First-principles data

formula	system	functional	remark	result
loss of one Cl atom from adsorbed MoCl4 to the Mo(110) surface, leaving MoCl3* and Cl*, at a hydrogen precoverage of 10.7 atoms per nm²	A = 1.12 nm²	rev-vdW-DF2	-	Mo-Cl distance in the transition state (breaking bond) 3.50 Å; magnitude of the transition state's imaginary frequency (rigid slab) 53 cm-1; net Bader charge on the adsorbate in the transition state -1.44 e; zero-point correction to the forward barrier -0.01 eV
reaction of adsorbed MoO2Cl2 with adsorbed H to give adsorbed MoO2Cl and HCl on the Si-terminated hexagonal MoSi2(10-11) surface	-	rev-vdW-DF2	the saddle is only one stage's, and another may be higher; DFT didn't follow the whole path	Mo-Cl distance in the transition state (breaking bond) 3.28 Å; Cl-H distance in the transition state (forming bond) 1.32 Å; magnitude of the transition state's imaginary frequency (rigid slab) 62 cm-1; net Bader charge on the adsorbate in the transition state -1.97 e; zero-point correction to the forward barrier -0.01 eV